DFT results

Q: What does DFT-r2SCAN give for FeGa in P4/mmm, #123?
A: The maximum magnetic moment on an individual atom is 2.61 μB, the saturation magnetisation μ_0M_s is 0.00 T, the magnitude of the spin polarisation P at the Fermi energy is 0.00 % and the ferromagnetic stabilization energy relative to the lowest competing magnetic order is -134 meV per magnetic atom.